Formula & Symmetry & Theory & Remark & Result \\
\hline
Cs2SrCuCl6 & I4/mmm & r2SCAN+rVV10 shifted to the HSE06 gap & - & refractive index at long wavelengths 1.71; electronic permittivity 2.91; refractive index at 589 nm 1.74; birefringence at long wavelengths 0.087; birefringence at 589 nm 0.115; Abbe number 21 \\
Mg$_{5}$P$_{8}$ & C2/m, #12 & r2SCAN shifted to the HSE06 gap & - & refractive index at 589 nm (nearly perpendicular to the ab plane) 3.56; refractive index at 589 nm (along b) 3.83; refractive index at 589 nm (at 5° from a) 3.86 \\
GaAg$_{5}$Pd$_{2}$ & Pbam, #55 & r2SCAN & - & interband ε2 (3 eV) 7.4; interband ε2 (5 eV) 5.1 \\
Mo2Zn9Al3 & P-3m1 & r2SCAN & - & colour CIELAB (L*) 71; colour CIELAB (a*) 0.00; colour CIELAB (b*) -8; colour CIELAB (C*) 8 \\
Al$_{8}$Mn$_{4}$Yb & I4/mmm, #139 & r2SCAN & With all its spins parallel, the crystal lies 24 meV per spin above this order in r2SCAN, which is far less than in the model. So its spins don't follow the model, and none of these values can be relied on & mean spins with what they induce (Mn) 2.62 μB \\
Al$_{5}$Cu$_{2}$Ce & Immm, #71 & r2SCAN & - & mean Bader charge (Ce) 1.38 e; mean Bader charge (Cu) -2.86 e; mean Bader charge (Al) 0.87 e \\
C$_{30}$H$_{16}$CuN$_{6}$O$_{2}$ & P$\bar{1}$, #2 & r2SCAN+rVV10 & - & field gradient Vzz (Cu) 3.61 ×10²¹ V/m²; field gradient's asymmetry (Cu) 0.04; quadrupole coupling size (Cu) 19.2 MHz; highest NQR line (Cu) 9.61 MHz; field gradient Vzz (O) 11.5 ×10²¹ V/m²; field gradient's asymmetry (O) 0.36 \\
C$_{20}$H$_{39}$N$_{5}$O$_{7}$ & P1, #1 & r2SCAN+rVV10 & - & electron mass (at 2° from a) 16 m_e \\
CaMg2CuAu4 & R-3m & r2SCAN & - & field gradient Vzz (Ca) -0.44 ×10²¹ V/m²; field gradient's asymmetry (Ca) 0.00; quadrupole coupling size (Ca) 0.437 MHz; highest NQR line (Ca) 0.094 MHz; field gradient Vzz (Mg) 1.46 ×10²¹ V/m²; field gradient's asymmetry (Mg) 0.00 \\
HfTe & Pnma, #62 & r2SCAN & - & mean Bader charge (Hf) 1.20 e; mean Bader charge (Te) -1.20 e \\
ZnCuRh$_{2}$Sc$_{4}$ & R$\bar{3}$m, #166 & r2SCAN & - & states at the Fermi level 0.61 per eV per atom \\
Co$_{3}$SrCs$_{2}$F$_{12}$ & C2/m, #12 & r2SCAN+U & - & nearest neighbours (Co–F) 1.85 Å; nearest neighbours (Sr–F) 2.35 Å; nearest neighbours (Cs–F) 2.99 Å \\
C$_{16}$H$_{26}$Cl$_{4}$N$_{2}$O$_{8}$Pt & P$\bar{1}$, #2 & r2SCAN+rVV10 & - & formation energy -0.4 eV/atom \\
In$_{2}$AuPt$_{2}$ & P4/mbm, #127 & r2SCAN & - & interband ε2 (3 eV) 9.3; interband ε2 (5 eV) 7.2 \\
PuBiTl$_{2}$Se$_{4}$ & P2/m, #10 & r2SCAN+rVV10 & - & hole mass (at 12° from [10−1]) 14 m_e; hole mass (along b) 46 m_e \\
gadolinium thiophosphate (GdPS$_{4}$) & I4$_{1}$/acd, #142 & r2SCAN & - & hole mass (in the ab plane) 2.7 m_e; hole mass (along c) 1.5 m_e \\